Calculated properties

Compound & Space group & System & lab value & Method & Remark & Result \\
\hline
Fe2Co4InAl & R-3m, #166 & (0001) in-plane biaxial strain of +2.4% & - & r2SCAN+rVV10 & doubtful & density of states within about 0.2 eV of the Fermi energy 0.447 states/eV per atom; spin polarization near the Fermi level -22.20 % \\
BaAl2RuO6 & R32 & - & - & PBEsol & - & density of states within about 0.2 eV of the Fermi energy 0.366 states/eV per atom \\
Mg2CuGeO4 & Cm, #8 & - & - & r2SCAN+rVV10 & - & density of states within about 0.2 eV of the Fermi energy 0.314 states/eV per atom \\
NbSiC2 & P6_3mc, #186 & under 5 GPa pressure & - & PBE & - & density of states within about 0.2 eV of the Fermi energy 0.414 states/eV per atom \\
BaSn5 & P6/mmm, #191 & - & - & r2SCAN & doubtful & density of states within about 0.2 eV of the Fermi energy 0.546 states/eV per atom \\
CaCu5 & P6/mmm & - & - & LAK & - & density of states within about 0.2 eV of the Fermi energy 0.405 states/eV per atom \\
ThCr2Si2-type BaPd2As2 & - & - & - & PBEsol & - & density of states within about 0.2 eV of the Fermi energy 0.434 states/eV per atom \\
TiTaCo3Al3 & Pmm2, #25 & - & - & revPBE & - & density of states within about 0.2 eV of the Fermi energy 0.896 states/eV per atom \\
β-MgPd3 & Pm-3m & - & - & PBEsol & - & density of states within about 0.2 eV of the Fermi energy 0.955 states/eV per atom; polycrystalline shear modulus in the Voigt-Reuss-Hill approximation 47.95 GPa; Young's modulus E in the Hill approximation 130.2 GPa; elastic stiffness coefficient c11 184.5 GPa; elastic stiffness coefficient c12 136.0 GPa; elastic stiffness coefficient c44 75.52 GPa \\
fcc Ag & - & +1% strain applied along the [001] axis & - & PBE & - & density of states within about 0.2 eV of the Fermi energy 0.274 states/eV per atom; Fermi velocity averaged over the Fermi surface 13.93 10⁵ m/s; total energy per atom referenced to zero strain 0.043 meV atom⁻¹; uniaxial tensile stress (negative in compression) 0.293 GPa \\
Mn2Fe2CoNi3 & P4mm, #99 & (001) in-plane biaxial strain of +3% & - & PBEsol & - & density of states within about 0.2 eV of the Fermi energy 1.219 states/eV per atom; spin polarization near the Fermi level 25.19 %; maximum local spin moment 2.566 μB; total energy per atom referenced to zero strain 14.91 meV atom⁻¹; ⟨σ∥⟩ (tension positive) 7.474 GPa \\
rutile VO2 & P42/mnm & +2% uniaxial strain along [001], other dimensions held & - & PBEsol & - & density of states within about 0.2 eV of the Fermi energy 0.524 states/eV per atom; spin polarization near the Fermi level 96.13 %; maximum local spin moment 1.020 μB; total energy per atom referenced to zero strain 5.106 meV atom⁻¹; uniaxial tensile stress (negative in compression) 8.582 GPa \\
HfPb & Pm-3m, #221 & - & - & PBE & - & density of states within about 0.2 eV of the Fermi energy 1.292 states/eV per atom; Fermi velocity averaged over the Fermi surface 3.277 10⁵ m/s \\
HfW2TiSi4 & Pm, #6 & (001) in-plane biaxial strain of +1% & - & PBE & - & density of states within about 0.2 eV of the Fermi energy 0.315 states/eV per atom \\
CdSnS3 & - & nanosheet & - & PBE+D3 & - & density of states within about 0.2 eV of the Fermi energy 0.331 states/eV per atom \\
gamma-ZrH & P4_2/mmc, #131 & under 6 GPa pressure & - & PBE & - & density of states within about 0.2 eV of the Fermi energy 0.521 states/eV per atom; Fermi velocity averaged over the Fermi surface 3.718 10⁵ m/s \\
SnSSe & P-6m2, #187 & same cell size and shape as MoSSe & - & PBEsol & - & density of states within about 0.2 eV of the Fermi energy 0.450 states/eV per atom \\
NbMo & Cmm2, #35 & (001) in-plane biaxial strain of -1.5% & - & LAK & - & density of states within about 0.2 eV of the Fermi energy 0.652 states/eV per atom \\
face-centered cubic Ni & - & - & ordered moment = 0.6 μB (fcc, for Ni, 0 K, neutron diffraction) & LDA & - & density of states within about 0.2 eV of the Fermi energy 1.589 states/eV per atom; Fermi velocity averaged over the Fermi surface 2.997 10⁵ m/s; spin polarization near the Fermi level -79.73 %; maximum local spin moment 0.642 μB \\
ScGe2GaTe5 & P3m1, #156 & same cell size and shape as ScGe2SbTe5 & - & rev-vdW-DF2 & - & density of states within about 0.2 eV of the Fermi energy 0.417 states/eV per atom \\
CaF2-type CoSi2 & - & - & - & PBE & - & density of states within about 0.2 eV of the Fermi energy 0.354 states/eV per atom; Fermi velocity averaged over the Fermi surface 7.314 10⁵ m/s \\
V3Mn3Pb2 & Pm, #6 & same cell size and shape as V3Mn3Sn2 & - & revPBE & doubtful & density of states within about 0.2 eV of the Fermi energy 0.723 states/eV per atom; spin polarization near the Fermi level 12.36 %; maximum local spin moment 1.982 μB \\
Na2Ni2CS & P4mm, #99 & (001) in-plane biaxial strain of -2% & - & PBEsol & - & density of states within about 0.2 eV of the Fermi energy 0.485 states/eV per atom; total energy per atom referenced to zero strain 5.551 meV atom⁻¹; ⟨σ∥⟩ (tension positive) -2.527 GPa \\
InAlTe2 & R-3m & on the lattice of LiAlTe2 & - & PBE & - & density of states within about 0.2 eV of the Fermi energy 0.374 states/eV per atom; Fermi velocity averaged over the Fermi surface 8.005 10⁵ m/s \\